Simulation summary

Crystal & Symmetry & Case & Functional & Remark & Result \\
\hline
HfMg2O4 & C2/m, monoclinic & hafnium self-interstitial (Hf_i) & r2SCAN with HSE06 band edges & further charges may be stable & unpaired electron count at charge +4 0.00; unpaired electron count at charge +3 1; unpaired electron count at charge +2 0.00 \\
Hf2N2S & Immm, orthorhombic & carbon-on-nitrogen substitution (C_N) & HSE & - & (3+/-) transition level above the valence band 0.77 eV; (3+/-) transition level below the conduction band 2.43 eV \\